Relaxed structures from a DFT study of the gas-phase protolysis WOCl3F + HCl → WOCl4 + HF

They can include metastable forms and fragments. Learned potentials proposed many of the starting structures.

A free molecule (3 Cl, 1 F, 1 O and 1 W atoms, singlet), relaxed in ωB97X-D3(BJ):
6
pbc="F F F"
W 0.097 -0.027 0.005
Cl 0.046 1.41 -1.762
Cl -1.157 1.48 1.159
Cl -0.953 -1.675 1.175
F 0.374 -1.341 -1.281
O 1.594 0.152 0.703

The products' complex (4 Cl, 1 F, 1 H, 1 O and 1 W atoms, singlet), relaxed in ωB97X-D3(BJ):
8
pbc="F F F"
W -0.308 -0.232 0.589
Cl -0.013 1.976 1.101
Cl -0.325 -2.135 -0.677
Cl -2.368 0.273 -0.218
F 0.357 0.717 -1.717
O -0.646 -0.855 2.088
Cl 2.011 -0.377 0.516
H 1.291 0.633 -1.683
